Calculated properties

With DFT-HSE06, we obtain for the (100) surface of orthorhombic CaVO3 (space group Pnma) (8.0 Å film) a net magnetization of 0.20 μ_B/atom. With DFT-PBEsol, we obtain for the (100) surface of FeGaAl (space group I4mm) (12.1 Å film) a net magnetization of 0.16 μ_B/atom. Calculations on a (001) film of Fe₂Pd₈Au (about 12 Å thick (on the ordered crystal's own axes), with Cu for the outermost Pd) with HSE12s yield a net magnetization of 0.79 μ_B/atom. With DFT-PBEsol, we obtain for the (101) surface of LaCr₂P₂ (space group I4/mmm) (3.6 Å film) a net magnetization of 0.08 μ_B/atom. With vdW-DF-cx, we obtain for the (110) surface of Co₂NiCu₂ (space group I4mm) (6.9 Å film) a net magnetization of 0.80 μ_B/atom. Calculations on the (110) surface of MnPt₄Ni₅ (space group P4/m) (8.4 Å film) with EV93 yield a net magnetization of 0.89 μ_B/atom. Calculations on the (100) surface of VCo₄Ga₃ (space group I4/mmm) (6.0 Å film) with DFT-r2SCAN (remark: doubtful) yield a net magnetization of 0.30 μ_B/atom. Calculations on the (010) surface of CrGa2Sb2 (space group Ibam) (17.5 Å film) with optB86b-vdW yield a net magnetization of 0.39 μ_B/atom. Calculations on GdTe2 (space group P4/nmm) with DFT-PBEsol yield a net magnetization of 2.31 μ_B/atom. Calculations on the (110) surface of CrGeO4 (space group I41md) (8.8 Å film) with BEEF-vdW yield a net magnetization of 0.33 μ_B/atom. With DFT-r2SCAN, we obtain for the (110) surface of FeBi₂F₈ (space group C2/m) (11.5 Å film) a net magnetization of 0.36 μ_B/atom. With DFT-PBEsol, we obtain for the (001) surface of NaRuBi₂O₆ (space group P2₁/c) (8.0 Å film) (remark: not the ground state) a net magnetization of 0.28 μ_B/atom. Calculations on the (101) surface of TaCo₈ (space group I4/mmm) (9.6 Å film) with r2SCAN+rVV10 yield a net magnetization of 1.40 μ_B/atom. Calculations on the (001) surface of ScFe4Si2 (space group P42/mnm) (5.6 Å film) with HISS yield a net magnetization of 1.64 μ_B/atom. Calculations on the (010) surface of Mn₂Ta₂O₇ (space group C2/m) (8.9 Å film) with HSE12s (remark: not the ground state) yield a net magnetization of 0.91 μ_B/atom. Calculations on the (001) surface of Rb₂CoF₄ (space group I4/mmm) (13.7 Å film) with DFT-PBEsol yield a net magnetization of 0.43 μ_B/atom. Calculations on the (100) surface of Sc₄FeRh₃ (space group I4/mmm) (8.9 Å film) with DFT-PBEsol yield a net magnetization of 0.12 μ_B/atom. Calculations on the (100) surface of UCu₂Si₂ (space group I4/mmm) (7.8 Å film) with DFT (LDA) yield a net magnetization of 0.49 μ_B/atom. Calculations on Co4Zn (space group I4/m) with DFT (LDA) yield a net magnetization of 1.14 μ_B/atom. With r2SCAN+SOC, we obtain for Fe2CoNi3 (space group P-3m1) a net magnetization of 1.55 μ_B/atom. With DFT-PBEsol, we obtain for the (111) surface of CoCu₂ (space group Fm3̄m) (15.6 Å film) a net magnetization of 0.56 μ_B/atom. With DFT-HSE06, we obtain for the (11-20) surface of NiPtO3 (space group R-3) (10.3 Å film) (remark: not the ground state) a net magnetization of 0.30 μ_B/atom. With HSEsol, we obtain for the (110) surface of NpTe (space group Pm3̄m) (7.8 Å film) a net magnetization of 2.36 μ_B/atom. With PBEsol+SOC, we obtain for ScMnGe (space group I4/mmm) a net magnetization of 0.53 μ_B/atom. With DFT-r2SCAN, we obtain for the (0001) surface of Fe₃As (space group P6₃/mmc) (10.5 Å film) a net magnetization of 2.06 μ_B/atom. Calculations on a (100) film of Ir3Ni (about 8 Å thick, with Pt for the outermost Ir) with DFT-PBEsol yield a net magnetization of 0.09 μ_B/atom. Calculations on the (110) surface of Co₂Pt₂NiAl (space group P4mm) (3.8 Å film) with DFT-PBEsol yield a net magnetization of 0.66 μ_B/atom. With PBEsol+SOC, we obtain for the (100) surface of Sr₂CuFeO₃S (space group P4/nmm) (3.8 Å film) (remark: doubtful: a reported test of magnetic order or of stability may not show what is said of it) a net magnetization of 0.60 μ_B/atom. Calculations on CoCuPt₂NiAl₅ (space group Amm2) with DFT-HSE06 yield a net magnetization of 0.15 μ_B/atom. Calculations on the (101̄0) surface of MnPtF₆ (space group R3̄) (6.0 Å film) with DFT-HSE06 (remark: not the ground state) yield a net magnetization of 0.50 μ_B/atom. Calculations on Co2AgCu (space group I4/mmm) with HISS (remark: doubtful: the cells may be in different spin or electronic states, so their differences needn't come from the stated change) yield a net magnetization of 1.05 μ_B/atom. Calculations on the (001) surface of HfVO4 (space group Pmmm) (10.0 Å film) with DFT-r2SCAN yield a net magnetization of 0.17 μ_B/atom.